{"compound": "ZrS2", "space_group": "Fd-3m", "system": "(001) slab, 12.9 Å thin film", "method": "LDA", "remark": "doubtful: it includes the strain energy of another functional's geometry", "surface energy [J m-2]": 0.66}
{"compound": "Cs4BeP2", "space_group": "R-3m", "system": "(10-10) surface, 8.6 Å film", "method": "HISS+SOC", "remark": "doubtful: it includes the strain energy of another functional's geometry", "surface energy [J m-2]": 0.28}
{"compound": "TiMnFePt", "space_group": "F-43m", "system": "(110) slab, 4.2 Å thin film", "method": "optPBE-vdW", "remark": "doubtful: it includes the strain energy of another functional's geometry", "surface energy [J m-2]": 2.01}
{"compound": "MnP-type PtGe", "space_group": "Pnma", "system": "(110) surface, 4.7 Å film", "method": "MACE-MPA-0 (machine-learned potential)", "surface energy [J m-2]": 1.01}
{"compound": "ordered Mg0.4Cd0.6S0.6Se0.4", "space_group": "Imm2", "system": "(100) slab, 6.2 Å thin film", "method": "r²SCAN", "surface energy [J m-2]": 0.53}
{"compound": "ordered InP0.4As0.4Sb0.2", "space_group": "Cm", "system": "(010) slab, 8.6 Å thin film", "method": "r²SCAN", "surface energy [J m-2]": 0.56}
{"compound": "Co2Pt3Ni4", "space_group": "C2/m", "system": "(100) slab, 10.4 Å thin film", "method": "HSE06", "remark": "doubtful: it includes the strain energy of another functional's geometry", "surface energy [J m-2]": 1.81}
{"compound": "LiMgH3", "space_group": "R-3", "system": "(11-20) slab, 5.0 Å thin film", "method": "PBEsol", "surface energy [J m-2]": 0.62}
{"compound": "MgIn2P2", "space_group": "P63/mmc", "system": "(10-10) slab, 13.6 Å thin film", "method": "r2SCAN+D4", "surface energy [J m-2]": 1.34}
{"compound": "NbAsO5", "space_group": "P4/n", "system": "(100) slab, 6.6 Å thin film", "method": "r2SCAN+D3(BJ)-ATM+SOC", "remark": "doubtful: it includes the strain energy of another functional's geometry", "surface energy [J m-2]": 1.13}
{"compound": "Ti4NbN4", "space_group": "I4/m", "system": "(100) slab, 10.0 Å thin film", "method": "HSE03", "remark": "doubtful: it includes the strain energy of another functional's geometry", "surface energy [J m-2]": 2.39}
{"compound": "La2AsTe", "space_group": "R-3m", "system": "(10-10) slab, 11.4 Å thin film", "method": "PBEsol", "surface energy [J m-2]": 1.19}
{"compound": "PtSi2", "space_group": "Pnnm", "system": "(001) slab, 12.5 Å thin film", "method": "PET-MAD-S 1.6 (machine-learned potential)", "surface energy [J m-2]": 1.37}
{"compound": "FePt2Au", "space_group": "P4/mmm", "system": "(110) slab, 5.9 Å thin film", "method": "r²SCAN", "surface energy [J m-2]": 1.83}
{"compound": "La3IrSn3Ge2", "space_group": "P-62m", "system": "(10-10) slab, 13.2 Å thin film", "method": "r²SCAN", "remark": "doubtful: the cells may differ in a second way, such as a distortion that only some of them made, so their differences needn't come from the stated change", "surface energy [J m-2]": 0.54}
{"compound": "ThPd2Ge2", "space_group": "I4/mmm", "system": "(100) surface, 4.3 Å film", "method": "r²SCAN", "surface energy [J m-2]": 1.39}
{"compound": "Sc2MoGa5", "space_group": "I4mm", "system": "(100) surface, 6.1 Å film", "method": "r²SCAN", "surface energy [J m-2]": 1.34}
{"compound": "Co3Pd", "space_group": "P63/mmc", "system": "(10-10) slab, 8.9 Å thin film", "method": "MEAM (force field)", "surface energy [J m-2]": 2.11}
{"compound": "TaNi5", "space_group": "C2/m", "system": "(100) slab, 3.8 Å thin film", "method": "PBEsol", "surface energy [J m-2]": 2.76}
{"compound": "Pd5Cu4", "space_group": "I4/mmm", "system": "(101) slab, 13.4 Å thin film", "method": "MEAM (force field)", "surface energy [J m-2]": 1.50}
{"compound": "In2PBi", "space_group": "I-42d", "system": "(110) slab, 8.9 Å thin film", "method": "WC", "remark": "doubtful: it includes the strain energy of another functional's geometry", "surface energy [J m-2]": 0.45}
{"compound": "ordered Ga0.8Al0.2P0.2Sb0.8", "space_group": "R3m", "system": "(11-20) slab, 8.5 Å thin film", "method": "PBEsol", "surface energy [J m-2]": 0.53}
{"compound": "Pd8AuSn2", "space_group": "Immm", "system": "(010) slab, 10.8 Å thin film", "method": "r²SCAN", "surface energy [J m-2]": 1.49}
{"compound": "Ti4InBiN2", "space_group": "P-6m2", "system": "(11-20) slab, 8.0 Å thin film", "method": "PET-OMAD-S (machine-learned potential)", "surface energy [J m-2]": 1.51}
{"compound": "Ca2Rh", "space_group": "Fm-3m", "system": "(111) slab, 3.9 Å thin film", "method": "HSE06", "remark": "doubtful: it includes the strain energy of another functional's geometry", "surface energy [J m-2]": 0.54}
{"compound": "Ta3W5", "space_group": "P4/mmm", "system": "(110) surface, 6.8 Å film", "method": "EAM (force field)", "surface energy [J m-2]": 2.28}
{"compound": "ordered Sc0.75In0.25N", "space_group": "I4/mmm", "system": "(100) slab, 4.5 Å thin film", "method": "LAK", "remark": "doubtful: it includes the strain energy of another functional's geometry", "surface energy [J m-2]": 1.08}
{"compound": "TaAlSi", "space_group": "P3212", "system": "(0001) slab, 11.2 Å thin film", "method": "PBEsol", "surface energy [J m-2]": 2.19}
{"compound": "LaAu2ZnAl2", "space_group": "P-3m1", "system": "(11-20) surface, 4.4 Å film", "method": "SevenNet-l3i5 (machine-learned potential)", "surface energy [J m-2]": 0.87}
{"compound": "Hf5MoFe4", "space_group": "P4/mmm", "system": "(110) slab, 6.6 Å thin film", "method": "HSE06", "remark": "doubtful: it includes the strain energy of another functional's geometry", "surface energy [J m-2]": 1.67}
{"compound": "RuIr2Co2", "space_group": "P-3m1", "system": "(10-10) slab, 4.6 Å thin film", "method": "SevenNet-l3i5 (machine-learned potential)", "surface energy [J m-2]": 2.46}
{"compound": "Ti2ZnGe3", "space_group": "Amm2", "system": "(010) slab, 5.5 Å thin film", "method": "r²SCAN", "remark": "doubtful: the cells may differ in a second way, such as a distortion that only some of them made, so their differences needn't come from the stated change", "surface energy [J m-2]": 1.93}